Calculated properties

alpha-Ga2O3 [R-3c], Cl in an interstitial position (Cl_i), at the chemical-potential limit giving the lowest formation energy, Δμ(Cl) = -1.2 eV (elemental reference) by r²SCAN with HSE06 band edges (remark: a lower state may be missing; an unsure finite-size correction; not checked against measurements) -> ΔEf(q = +5) with the Fermi energy at the VBM -0.16 eV, ΔEf(q = +4) with the Fermi energy at the VBM 1.34 eV, ΔEf(q = +3) with the Fermi energy at the VBM 2.01 eV
zinc-blende GeSi [F-43m], interstitial K, in the growth that favours it most, with chemical potentials relative to the elements of -0.58 eV for K by r²SCAN with HSE06 band edges + a hydrogenic model with r²SCAN's band mass (remark: a lower state may be missing; not checked against measurements) -> ΔEf(q = 0) with the Fermi energy at the VBM 4.94 eV
ordered Sc0.125Al0.875N [Cm], Zn in an interstitial position (Zn_i), ordered structure, atoms exchanged with the bulk elements by HSE06 hybrid DFT (remark: a lower state may be missing; not converged with the cell's size; not checked against measurements) -> ΔEf(q = -1) with the Fermi energy at the VBM 11.72 eV, ΔEf(q = -2) with the Fermi energy at the VBM 16.90 eV
zircon-type HfSiO4, Mg at the Hf position (MgHf), optimal growth conditions for doping, Mg at -5.11 eV and Hf at -9.38 eV on a chemical-potential scale where the pure elements are 0 by r²SCAN with HSE06 band edges + a polaron self-interaction correction (remark: not checked against measurements) -> ΔEf(q = -1) with the Fermi energy at the VBM 5.64 eV
β-SiC, N at the C position (NC), optimal growth conditions for doping, N at -2.23 eV and C at -0.59 eV on a chemical-potential scale where the pure elements are 0 by r²SCAN with HSE06 band edges (remark: not checked against measurements) -> ΔEf(q = +1) with the Fermi energy at the VBM -1.24 eV, defect formation energy E^f for a mid-gap Fermi level -0.13 eV
β-MoSi2 [P6222], S on Si's site, in the growth that favours it most, with chemical potentials relative to the elements of -1.29 eV for S and -0.49 eV for Si by r²SCAN with HSE06 band edges (remark: an unsure finite-size correction; not checked against measurements) -> ΔEf(q = +2) with the Fermi energy at the VBM 3.08 eV, ΔEf(q = +1) with the Fermi energy at the VBM 3.31 eV, ΔEf(q = 0) with the Fermi energy at the VBM 3.54 eV, ΔEf(q = -2) with the Fermi energy at the VBM 4.52 eV, defect formation energy E^f for a mid-gap Fermi level 3.54 eV
YAG (Y3Al5O12) [Ia-3d], La at the Al position (LaAl), 16a site, 6-fold coordinated by O, average neighbour distance 1.92 Å, at the chemical potentials giving the lowest formation energy, μ_La = -7.91 eV and μ_Al = -6.85 eV referenced to the elements by r²SCAN with HSE06 band edges (remark: not converged with the cell's size; not checked against measurements) -> ΔEf(q = +2) with the Fermi energy at the VBM 3.06 eV, ΔEf(q = 0) with the Fermi energy at the VBM 3.07 eV, defect formation energy E^f for a mid-gap Fermi level 3.07 eV
quartz (SiO2) [P3_221], Ag at the Si position (AgSi), each chemical potential set to the energy per atom of the pure element by HSE06 hybrid DFT (remark: not checked against measurements) -> ΔEf(q = -3) with the Fermi energy at the VBM 27.09 eV